Simulation summary

LAK on r2SCAN geometries predicts that an O atom (neighbours Zn at 1.99 Å (which has 3 O), In at 2.16 Å (5 O), Zn at 2.16 Å (4 O), In at 2.39 Å (6 O); 2.31 Å from the defect) at an O vacancy holding two H (charge +1; as two H on metals; the missing O was bonded to 2 In and 2 Zn; nearest metals Zn at 2.0 Å, In at 2.0 Å, Zn at 2.2 Å, In at 2.9 Å and Ga at 3.0 Å) in amorphous In-Ga-Zn-O (In:Ga:Zn = 1:1:4) (remark: a learned potential made the glass; the structure isn't a minimum in HSE06; this form is never the stable one in HSE06) has a Fermi contact coupling A_iso of ¹⁷O of -65.0 MHz, a ¹⁷O hyperfine tensor eigenvalue closest to zero of -38.0 MHz, an intermediate-magnitude ¹⁷O A-tensor principal component of -38.0 MHz and a largest-magnitude principal value of the ¹⁷O hyperfine tensor of -120 MHz.
HSE06 on r2SCAN geometries predicts that an O atom (neighbours Zn at 1.94 Å (which has 5 O), Zn at 1.97 Å (4 O), Zn at 2.12 Å (4 O), In at 2.14 Å (4 O); 3.42 Å from the defect) at an O vacancy holding two H (charge +1; as H2; the missing O was bonded to 2 In and 2 Zn; nearest metals In at 2.1 Å, Zn at 2.3 Å, In at 2.6 Å, Zn at 3.0 Å and Ga at 3.4 Å) in amorphous In-Ga-Zn-O (In:Ga:Zn = 1:1:2) (remark: not checked against measurements; a learned potential made the glass; it may ionize in a larger cell; this form is never the stable one in HSE06) has a Fermi contact coupling A_iso of ¹⁷O of -88.0 MHz, a ¹⁷O hyperfine tensor eigenvalue closest to zero of -73.0 MHz, an intermediate-magnitude ¹⁷O A-tensor principal component of -74.0 MHz and a largest-magnitude principal value of the ¹⁷O hyperfine tensor of -117 MHz.
LAK on r2SCAN geometries gives an O atom (neighbours Ga at 1.87 Å (which has 4 O), Ga at 1.88 Å (4 O), Zn at 2.01 Å (5 O); H at 2.16 Å; 2.16 Å from the defect) at interstitial H (charge 0; as H on metal; nearest metals Zn at 1.9 Å, Ga at 1.9 Å, Ga at 2.2 Å, Ga at 2.9 Å and Zn at 2.9 Å) in amorphous GaZnO_x (Ga/Zn = 5/1) (remark: a learned potential made the glass; this form is never the stable one in HSE06) a Fermi contact coupling A_iso of ¹⁷O of -29.3 MHz, a ¹⁷O hyperfine tensor eigenvalue closest to zero of -12.0 MHz, an intermediate-magnitude ¹⁷O A-tensor principal component of -12.2 MHz and a largest-magnitude principal value of the ¹⁷O hyperfine tensor of -63.6 MHz.
DFT (r2SCAN) gives an O atom (neighbours Ga at 1.85 Å (which has 3 O), In at 2.16 Å (4 O), In at 2.22 Å (5 O); 3.43 Å from the defect) at an O vacancy (charge +1; the missing O was bonded to 2 Ga and 1 Zn; nearest metals Zn at 1.8 Å, Ga at 1.8 Å, Ga at 2.9 Å, Ga at 3.2 Å and Ga at 3.2 Å) in amorphous In-Ga-Zn-O (In:Ga:Zn = 1:2:1) (remark: not checked against measurements; a learned potential made the glass; this form is never the stable one in HSE06) a Fermi contact coupling A_iso of ¹⁷O of -32.9 MHz, a ¹⁷O hyperfine tensor eigenvalue closest to zero of -21.6 MHz, an intermediate-magnitude ¹⁷O A-tensor principal component of -21.8 MHz and a largest-magnitude principal value of the ¹⁷O hyperfine tensor of -55.2 MHz.
DFT (r2SCAN) gives an O atom (neighbours Zn at 1.95 Å (which has 4 O), Zn at 1.99 Å (4 O), Zn at 2.00 Å (4 O), Zn at 2.02 Å (4 O); 2.69 Å from the defect) at interstitial H (charge 0; as H on metal; nearest metals Zn at 1.7 Å, Zn at 2.1 Å, Zn at 2.5 Å, Zn at 2.8 Å and Zn at 3.1 Å) in amorphous InZnO_x (In/Zn = 1/3) (remark: a learned potential made the glass; the structure isn't a minimum in HSE06; this form is never the stable one in HSE06) a Fermi contact coupling A_iso of ¹⁷O of -22.0 MHz, a ¹⁷O hyperfine tensor eigenvalue closest to zero of -7.5 MHz, an intermediate-magnitude ¹⁷O A-tensor principal component of -7.6 MHz and a largest-magnitude principal value of the ¹⁷O hyperfine tensor of -50.9 MHz.
DFT (r2SCAN) gives an O atom (neighbours Zn at 2.02 Å (which has 4 O), Zn at 2.03 Å (4 O), In at 2.11 Å (3 O), In at 2.38 Å (6 O); 1.67 Å from the defect) at an O vacancy (charge +1; the missing O was bonded to 1 In and 3 Zn; nearest metals Zn at 1.9 Å, Zn at 2.4 Å, In at 2.4 Å, Zn at 2.5 Å and In at 3.3 Å) in amorphous InZnO_x (In/Zn = 2/1) (remark: not checked against measurements; a learned potential made the glass; this form is never the stable one in HSE06) a Fermi contact coupling A_iso of ¹⁷O of -61.1 MHz, a ¹⁷O hyperfine tensor eigenvalue closest to zero of -44.0 MHz, an intermediate-magnitude ¹⁷O A-tensor principal component of -44.3 MHz and a largest-magnitude principal value of the ¹⁷O hyperfine tensor of -94.9 MHz.
LAK on r2SCAN geometries predicts that an O atom (neighbours In at 2.06 Å (which has 5 O), In at 2.08 Å (5 O), In at 2.11 Å (5 O); 2.65 Å from the defect) at interstitial H (charge 0; as H on metal; nearest metals In at 2.1 Å, In at 2.7 Å, In at 2.8 Å, Zn at 3.0 Å and In at 3.4 Å) in amorphous InGaZnO4 of low density (5.53 g/cm³) (remark: a learned potential made the glass; this form is never the stable one in HSE06) has a Fermi contact coupling A_iso of ¹⁷O of -4.5 MHz, a ¹⁷O hyperfine tensor eigenvalue closest to zero of 0.1 MHz, an intermediate-magnitude ¹⁷O A-tensor principal component of 0.4 MHz and a largest-magnitude principal value of the ¹⁷O hyperfine tensor of -13.9 MHz.
HSE06 on r2SCAN geometries predicts that an O atom (neighbours In at 2.08 Å (which has 5 O), In at 2.08 Å (4 O), In at 2.18 Å (5 O); 3.31 Å from the defect) at an O vacancy (charge +1; the missing O was bonded to 2 In and 1 Ga; nearest metals In at 1.9 Å, In at 2.1 Å, Ga at 2.3 Å, In at 3.3 Å and In at 3.7 Å) in amorphous In-Ga-Zn oxide (In:Ga:Zn = 3:1:2) (remark: not checked against measurements; a learned potential made the glass; it may ionize in a larger cell; this form is never the stable one in HSE06) has a Fermi contact coupling A_iso of ¹⁷O of -38.7 MHz, a ¹⁷O hyperfine tensor eigenvalue closest to zero of -27.7 MHz, an intermediate-magnitude ¹⁷O A-tensor principal component of -28.1 MHz and a largest-magnitude principal value of the ¹⁷O hyperfine tensor of -60.4 MHz.
DFT (r2SCAN) gives an O atom (neighbours Ga at 1.82 Å (which has 3 O), Zn at 1.88 Å (3 O), Zn at 1.90 Å (4 O); 2.79 Å from the defect) at an O vacancy (charge +1; the missing O was bonded to 2 Ga and 1 Zn; nearest metals Ga at 1.7 Å, Ga at 1.7 Å, Zn at 2.0 Å, Zn at 3.1 Å and Zn at 3.5 Å) in amorphous In-Ga-Zn-O (In:Ga:Zn = 1:3:6) (remark: not checked against measurements; a learned potential made the glass; this form is never the stable one in HSE06) a Fermi contact coupling A_iso of ¹⁷O of -66.2 MHz, a ¹⁷O hyperfine tensor eigenvalue closest to zero of -55.8 MHz, an intermediate-magnitude ¹⁷O A-tensor principal component of -56.4 MHz and a largest-magnitude principal value of the ¹⁷O hyperfine tensor of -86.6 MHz.
DFT (r2SCAN) gives an O atom (neighbours Ga at 1.83 Å (which has 3 O), Ga at 2.10 Å (6 O), In at 2.17 Å (4 O), In at 2.36 Å (6 O); 3.2 Å from the defect) at an O vacancy (charge +1; the missing O was bonded to 1 In, 2 Ga and 1 Zn; nearest metals In at 2.0 Å, Ga at 2.0 Å, Zn at 2.5 Å, Ga at 2.5 Å and Ga at 3.5 Å) in amorphous In-Ga-Zn-O (In:Ga:Zn = 3:2:1) (remark: not checked against measurements; a learned potential made the glass; this form is never the stable one in HSE06) a Fermi contact coupling A_iso of ¹⁷O of -31.5 MHz, a ¹⁷O hyperfine tensor eigenvalue closest to zero of -18.4 MHz, an intermediate-magnitude ¹⁷O A-tensor principal component of -18.8 MHz and a largest-magnitude principal value of the ¹⁷O hyperfine tensor of -57.2 MHz.
LAK on r2SCAN geometries predicts that an O atom (neighbours Ga at 1.88 Å (which has 4 O), Zn at 2.05 Å (4 O), Zn at 2.10 Å (5 O), Zn at 2.14 Å (5 O); 2.47 Å from the defect) at an O vacancy (charge +1; the missing O was bonded to 3 Ga; nearest metals Ga at 1.7 Å, Ga at 1.7 Å, Zn at 3.1 Å, Ga at 3.3 Å and Zn at 3.3 Å) in amorphous In-Ga-Zn-O (In:Ga:Zn = 1:3:2) (remark: not checked against measurements; a learned potential made the glass; this form is never the stable one in HSE06) has a Fermi contact coupling A_iso of ¹⁷O of -49.9 MHz, a ¹⁷O hyperfine tensor eigenvalue closest to zero of -39.5 MHz, an intermediate-magnitude ¹⁷O A-tensor principal component of -40.4 MHz and a largest-magnitude principal value of the ¹⁷O hyperfine tensor of -69.8 MHz.
LAK on r2SCAN geometries predicts that an O atom (neighbours Ga at 1.83 Å (which has 4 O), Zn at 1.96 Å (3 O), In at 2.08 Å (6 O); 3.22 Å from the defect) at an O vacancy (charge +1; the missing O was bonded to 1 In, 1 Ga and 2 Zn; nearest metals Zn at 1.9 Å, Zn at 1.9 Å, Ga at 2.0 Å, In at 2.4 Å and In at 3.3 Å) in amorphous In-Ga-Zn-O (In:Ga:Zn = 2:3:1) (remark: not checked against measurements; a learned potential made the glass; the structure isn't a minimum in HSE06; this form is never the stable one in HSE06) has a Fermi contact coupling A_iso of ¹⁷O of -58.2 MHz, a ¹⁷O hyperfine tensor eigenvalue closest to zero of -49.7 MHz, an intermediate-magnitude ¹⁷O A-tensor principal component of -49.8 MHz and a largest-magnitude principal value of the ¹⁷O hyperfine tensor of -75.0 MHz.
HSE06 on r2SCAN geometries predicts that an O atom (neighbours Ga at 1.84 Å (which has 4 O), In at 2.07 Å (4 O), In at 2.26 Å (7 O); 2.46 Å from the defect) at an O vacancy (charge +1; the missing O was bonded to 1 In, 1 Ga and 1 Zn; nearest metals Zn at 1.8 Å, In at 1.9 Å, Ga at 2.4 Å, Zn at 3.0 Å and In at 3.3 Å) in amorphous In-Ga-Zn oxide (In:Ga:Zn = 2:1:2) (remark: not checked against measurements; a learned potential made the glass; this form is never the stable one in HSE06) has a Fermi contact coupling A_iso of ¹⁷O of -53.2 MHz, a ¹⁷O hyperfine tensor eigenvalue closest to zero of -40.6 MHz, an intermediate-magnitude ¹⁷O A-tensor principal component of -40.9 MHz and a largest-magnitude principal value of the ¹⁷O hyperfine tensor of -78.2 MHz.
HSE06 on r2SCAN geometries predicts that an O atom (neighbours Ga at 1.89 Å (which has 4 O), Ga at 2.01 Å (5 O), In at 2.16 Å (5 O), In at 2.37 Å (3 O); 4.93 Å from the defect) at an O vacancy holding one H (charge 0; as H on metal; the missing O was bonded to 2 In and 1 Ga; nearest metals Ga at 1.6 Å, In at 2.2 Å, In at 2.7 Å, Ga at 3.1 Å and Ga at 3.4 Å) in amorphous InGaO_x (In/Ga = 1/2) (remark: not checked against measurements; a learned potential made the glass; this form is never the stable one in HSE06) has a Fermi contact coupling A_iso of ¹⁷O of -83.0 MHz, a ¹⁷O hyperfine tensor eigenvalue closest to zero of -71.0 MHz, an intermediate-magnitude ¹⁷O A-tensor principal component of -72.0 MHz and a largest-magnitude principal value of the ¹⁷O hyperfine tensor of -105 MHz.
DFT (r2SCAN) predicts that an O atom (neighbours Ga at 1.90 Å (which has 3 O), Zn at 1.99 Å (4 O), Zn at 2.04 Å (4 O), Zn at 2.13 Å (4 O); 3.44 Å from the defect) at an O vacancy (charge +1; the missing O was bonded to 1 Ga and 3 Zn; nearest metals Ga at 1.9 Å, Zn at 2.5 Å, Zn at 2.6 Å, Zn at 2.7 Å and Ga at 3.6 Å) in amorphous GaZnO_x (Ga/Zn = 1/1) (remark: not checked against measurements; a learned potential made the glass; this form is never the stable one in HSE06) has a Fermi contact coupling A_iso of ¹⁷O of -77.0 MHz, a ¹⁷O hyperfine tensor eigenvalue closest to zero of -64.0 MHz, an intermediate-magnitude ¹⁷O A-tensor principal component of -64.0 MHz and a largest-magnitude principal value of the ¹⁷O hyperfine tensor of -102 MHz.
DFT (r2SCAN) predicts that an O atom (neighbours Ga at 1.84 Å (which has 4 O), Ga at 1.89 Å (3 O), Zn at 2.14 Å (4 O), Zn at 2.24 Å (5 O); 5.15 Å from the defect) at an O vacancy holding one H (charge 0; as H on metal; the missing O was bonded to 1 In and 3 Ga; nearest metals Ga at 1.8 Å, Ga at 2.0 Å, Ga at 2.4 Å, In at 2.5 Å and Ga at 3.3 Å) in amorphous In-Ga-Zn-O (In:Ga:Zn = 1:4:1) (remark: not checked against measurements; a learned potential made the glass; this form is never the stable one in HSE06) has a Fermi contact coupling A_iso of ¹⁷O of -38.2 MHz, a ¹⁷O hyperfine tensor eigenvalue closest to zero of -27.6 MHz, an intermediate-magnitude ¹⁷O A-tensor principal component of -27.9 MHz and a largest-magnitude principal value of the ¹⁷O hyperfine tensor of -59.2 MHz.
DFT (r2SCAN) predicts that an O atom (neighbours Ga at 1.84 Å (which has 4 O), Ga at 1.90 Å (5 O), In at 2.19 Å (4 O); 3.21 Å from the defect) at an O vacancy holding one H (charge 0; as H on metal; the missing O was bonded to 3 In; nearest metals In at 1.9 Å, In at 2.1 Å, Ga at 3.2 Å, In at 3.3 Å and In at 3.5 Å) in amorphous InGaO_x (In/Ga = 1/1) (remark: not checked against measurements; a learned potential made the glass; it may ionize in a larger cell; this form is never the stable one in HSE06) has a Fermi contact coupling A_iso of ¹⁷O of -103 MHz, a ¹⁷O hyperfine tensor eigenvalue closest to zero of -90.0 MHz, an intermediate-magnitude ¹⁷O A-tensor principal component of -90.0 MHz and a largest-magnitude principal value of the ¹⁷O hyperfine tensor of -128 MHz.
HSE06 on r2SCAN geometries predicts that an O atom (neighbours In at 2.05 Å (which has 3 O), In at 2.10 Å (6 O), In at 2.19 Å (6 O); 3.58 Å from the defect) at an O vacancy holding one H (charge 0; as H on metal; the missing O was bonded to 2 In and 2 Zn; nearest metals In at 2.0 Å, Zn at 2.0 Å, In at 2.2 Å, Zn at 2.7 Å and Ga at 3.6 Å) in amorphous In-Ga-Zn-O (In:Ga:Zn = 5:1:6) (remark: not checked against measurements; a learned potential made the glass; this form is never the stable one in HSE06) has a Fermi contact coupling A_iso of ¹⁷O of -36.6 MHz, a ¹⁷O hyperfine tensor eigenvalue closest to zero of -23.3 MHz, an intermediate-magnitude ¹⁷O A-tensor principal component of -23.9 MHz and a largest-magnitude principal value of the ¹⁷O hyperfine tensor of -62.6 MHz.
LAK on r2SCAN geometries predicts that an O atom (neighbours Ga at 1.86 Å (which has 3 O), In at 2.10 Å (6 O), In at 2.18 Å (5 O); 3.17 Å from the defect) at an O vacancy holding one H (charge 0; as H on metal; the missing O was bonded to 1 In and 2 Ga; nearest metals Ga at 1.8 Å, Ga at 2.0 Å, In at 2.1 Å, Ga at 3.6 Å and Ga at 3.6 Å) in amorphous In-Ga oxide (In:Ga = 1:5) (remark: not checked against measurements; a learned potential made the glass; it may ionize in a larger cell; this form is never the stable one in HSE06) has a Fermi contact coupling A_iso of ¹⁷O of -69.4 MHz, a ¹⁷O hyperfine tensor eigenvalue closest to zero of -55.1 MHz, an intermediate-magnitude ¹⁷O A-tensor principal component of -55.4 MHz and a largest-magnitude principal value of the ¹⁷O hyperfine tensor of -97.7 MHz.
DFT (r2SCAN) predicts that an O atom (neighbours Zn at 2.00 Å (which has 4 O), In at 2.19 Å (5 O), In at 2.21 Å (4 O), In at 2.23 Å (6 O); 3.14 Å from the defect) at an O vacancy (charge +1; the missing O was bonded to 1 In and 2 Ga; nearest metals Ga at 1.8 Å, In at 1.9 Å, Ga at 2.9 Å, In at 3.0 Å and Zn at 3.3 Å) in amorphous In-Ga-Zn oxide (In:Ga:Zn = 4:2:3) (remark: not checked against measurements; a learned potential made the glass; this form is never the stable one in HSE06) has a Fermi contact coupling A_iso of ¹⁷O of -36.4 MHz, a ¹⁷O hyperfine tensor eigenvalue closest to zero of -26.2 MHz, an intermediate-magnitude ¹⁷O A-tensor principal component of -26.4 MHz and a largest-magnitude principal value of the ¹⁷O hyperfine tensor of -56.7 MHz.
LAK on r2SCAN geometries gives an O atom (neighbours Zn at 1.95 Å (which has 4 O), Zn at 2.00 Å (4 O), Zn at 2.02 Å (4 O), Zn at 2.11 Å (3 O); 2.23 Å from the defect) at an O vacancy (charge +1; the missing O was bonded to 4 Zn; nearest metals Zn at 1.8 Å, Zn at 2.1 Å, Zn at 2.3 Å, Zn at 2.5 Å and Zn at 3.4 Å) in amorphous GaZnO_x (Ga/Zn = 1/5) (remark: not checked against measurements; a learned potential made the glass; this form is never the stable one in HSE06) a Fermi contact coupling A_iso of ¹⁷O of -65.7 MHz, a ¹⁷O hyperfine tensor eigenvalue closest to zero of -58.3 MHz, an intermediate-magnitude ¹⁷O A-tensor principal component of -58.7 MHz and a largest-magnitude principal value of the ¹⁷O hyperfine tensor of -80.2 MHz.
HSE06 on r2SCAN geometries gives an O atom (neighbours In at 2.16 Å (which has 4 O), In at 2.25 Å (6 O), In at 2.37 Å (6 O), In at 2.44 Å (6 O); 2.66 Å from the defect) at an O vacancy (charge +1; the missing O was bonded to 2 In and 2 Zn; nearest metals In at 1.8 Å, Zn at 2.0 Å, In at 2.6 Å, Zn at 3.0 Å and Zn at 3.0 Å) in amorphous InZnO_x (In/Zn = 1/2) (remark: not checked against measurements; a learned potential made the glass; this form is never the stable one in HSE06) a Fermi contact coupling A_iso of ¹⁷O of -35.3 MHz, a ¹⁷O hyperfine tensor eigenvalue closest to zero of -17.0 MHz, an intermediate-magnitude ¹⁷O A-tensor principal component of -17.6 MHz and a largest-magnitude principal value of the ¹⁷O hyperfine tensor of -71.3 MHz.
LAK on r2SCAN geometries predicts that an O atom (neighbours In at 2.05 Å (which has 5 O), In at 2.20 Å (5 O), In at 2.23 Å (6 O); 2.36 Å from the defect) at an O vacancy (charge +1; the missing O was bonded to 3 In; nearest metals In at 1.9 Å, In at 2.0 Å, In at 2.1 Å, In at 3.5 Å and In at 3.8 Å) in amorphous InZnO_x (In/Zn = 5/1) (remark: not checked against measurements; a learned potential made the glass; it may ionize in a larger cell; this form is never the stable one in HSE06) has a Fermi contact coupling A_iso of ¹⁷O of -57.6 MHz, a ¹⁷O hyperfine tensor eigenvalue closest to zero of -50.5 MHz, an intermediate-magnitude ¹⁷O A-tensor principal component of -50.8 MHz and a largest-magnitude principal value of the ¹⁷O hyperfine tensor of -71.4 MHz.
DFT (r2SCAN) gives an O atom (neighbours Zn at 1.91 Å (which has 4 O), In at 2.06 Å (3 O), In at 2.16 Å (6 O), Zn at 2.21 Å (5 O); 3.43 Å from the defect) at an O vacancy holding one H (charge 0; as H on metal; the missing O was bonded to 2 In, 1 Ga and 1 Zn; nearest metals Ga at 2.0 Å, In at 2.1 Å, In at 2.2 Å, Zn at 2.4 Å and In at 3.4 Å) in amorphous In-Ga-Zn oxide (In:Ga:Zn = 5:1:3) (remark: not checked against measurements; a learned potential made the glass; this form is never the stable one in HSE06) a Fermi contact coupling A_iso of ¹⁷O of -25.0 MHz, a ¹⁷O hyperfine tensor eigenvalue closest to zero of -15.1 MHz, an intermediate-magnitude ¹⁷O A-tensor principal component of -15.3 MHz and a largest-magnitude principal value of the ¹⁷O hyperfine tensor of -44.7 MHz.
LAK on r2SCAN geometries gives an O atom (neighbours Ga at 1.87 Å (which has 4 O), Ga at 1.95 Å (6 O), Zn at 2.06 Å (4 O), Zn at 2.08 Å (4 O); 3.28 Å from the defect) at an O vacancy (charge +1; the missing O was bonded to 2 Ga and 1 Zn; nearest metals Zn at 1.8 Å, Ga at 1.9 Å, Ga at 2.3 Å, Zn at 2.8 Å and Ga at 3.4 Å) in amorphous GaZnO_x (Ga/Zn = 1/2) (remark: not checked against measurements; a learned potential made the glass; it may ionize in a larger cell; this form is never the stable one in HSE06) a Fermi contact coupling A_iso of ¹⁷O of -39.5 MHz, a ¹⁷O hyperfine tensor eigenvalue closest to zero of -32.7 MHz, an intermediate-magnitude ¹⁷O A-tensor principal component of -32.9 MHz and a largest-magnitude principal value of the ¹⁷O hyperfine tensor of -53.1 MHz.
DFT (r2SCAN) gives an O atom (neighbours In at 2.12 Å (which has 4 O), In at 2.13 Å (6 O), In at 2.15 Å (5 O); 2.91 Å from the defect) at an O vacancy (charge +1; the missing O was bonded to 1 In and 3 Zn; nearest metals Zn at 2.0 Å, In at 2.0 Å, Zn at 2.3 Å, Zn at 2.4 Å and Zn at 3.6 Å) in amorphous InZnO_x (In/Zn = 1/5) (remark: not checked against measurements; a learned potential made the glass; this form is never the stable one in HSE06) a Fermi contact coupling A_iso of ¹⁷O of -40.2 MHz, a ¹⁷O hyperfine tensor eigenvalue closest to zero of -26.9 MHz, an intermediate-magnitude ¹⁷O A-tensor principal component of -27.4 MHz and a largest-magnitude principal value of the ¹⁷O hyperfine tensor of -66.4 MHz.
DFT (r2SCAN) gives an O atom (neighbours Ga at 1.86 Å (which has 5 O), Ga at 1.89 Å (3 O), Ga at 1.93 Å (5 O); 3.71 Å from the defect) at an O vacancy holding two H (charge +1; as one H on metal and a hydroxyl; the missing O was bonded to 3 Ga; nearest metals Ga at 2.0 Å, Ga at 2.2 Å, Ga at 2.6 Å, Ga at 2.7 Å and Ga at 2.9 Å) in glassy Ga2O3 (remark: not checked against measurements; a learned potential made the glass; this form is never the stable one in HSE06) a Fermi contact coupling A_iso of ¹⁷O of -75.4 MHz, a ¹⁷O hyperfine tensor eigenvalue closest to zero of -65.0 MHz, an intermediate-magnitude ¹⁷O A-tensor principal component of -65.5 MHz and a largest-magnitude principal value of the ¹⁷O hyperfine tensor of -95.6 MHz.
DFT (r2SCAN) gives an O atom (neighbours Zn at 1.99 Å (which has 4 O), Zn at 2.07 Å (4 O), In at 2.18 Å (6 O), In at 2.26 Å (4 O); 2.71 Å from the defect) at an O vacancy (charge +1; the missing O was bonded to 2 In and 1 Zn; nearest metals In at 2.0 Å, Zn at 2.1 Å, In at 2.2 Å, In at 3.1 Å and In at 3.3 Å) in amorphous InZnO_x (In/Zn = 1/1) (remark: not checked against measurements; a learned potential made the glass; it may ionize in a larger cell; this form is never the stable one in HSE06) a Fermi contact coupling A_iso of ¹⁷O of -43.7 MHz, a ¹⁷O hyperfine tensor eigenvalue closest to zero of -32.4 MHz, an intermediate-magnitude ¹⁷O A-tensor principal component of -32.6 MHz and a largest-magnitude principal value of the ¹⁷O hyperfine tensor of -66.0 MHz.
DFT (r2SCAN) gives an O atom (neighbours Ga at 1.84 Å (which has 3 O), Ga at 1.92 Å (4 O), In at 2.26 Å (6 O); 2.2 Å from the defect) at an O vacancy (charge +1; the missing O was bonded to 1 In and 2 Ga; nearest metals Ga at 1.7 Å, In at 2.1 Å, Ga at 2.1 Å, Ga at 3.2 Å and In at 3.2 Å) in amorphous InGaO_x (In/Ga = 3/1) (remark: not checked against measurements; a learned potential made the glass; this form is never the stable one in HSE06) a Fermi contact coupling A_iso of ¹⁷O of -50.1 MHz, a ¹⁷O hyperfine tensor eigenvalue closest to zero of -37.4 MHz, an intermediate-magnitude ¹⁷O A-tensor principal component of -37.8 MHz and a largest-magnitude principal value of the ¹⁷O hyperfine tensor of -75.1 MHz.
HSE06 on r2SCAN geometries predicts that an O atom (neighbours Ga at 1.81 Å (which has 4 O), Ga at 1.86 Å (3 O), Zn at 1.98 Å (5 O); 2.92 Å from the defect) at an O vacancy (charge +1; the missing O was bonded to 2 Ga and 2 Zn; nearest metals Ga at 1.8 Å, Zn at 2.1 Å, Ga at 2.4 Å, Zn at 2.5 Å and Ga at 3.4 Å) in amorphous GaZnO_x (Ga/Zn = 2/1) (remark: not checked against measurements; a learned potential made the glass; this form is never the stable one in HSE06) has a Fermi contact coupling A_iso of ¹⁷O of -52.5 MHz, a ¹⁷O hyperfine tensor eigenvalue closest to zero of -41.9 MHz, an intermediate-magnitude ¹⁷O A-tensor principal component of -42.3 MHz and a largest-magnitude principal value of the ¹⁷O hyperfine tensor of -73.2 MHz.